| crystal | symmetry | functional | birefringence | refractive index (RI) |
|---|---|---|---|---|
| Cs4ZnGe3Cl12 | R3m | r²SCAN, of the electrons alone, at long wavelengths | 0.033 | 1.932 |
| BaBrCl | F-43m | r²SCAN, of the electrons alone, at long wavelengths | 0.000 | 1.719 |
| TlIF4 | C2/m | HSE06, of the electrons alone, at long wavelengths | 0.186 | 1.577 |
| Bi2O2Se | I4/mmm | r²SCAN, of the electrons alone, at long wavelengths | 0.419 | 3.309 |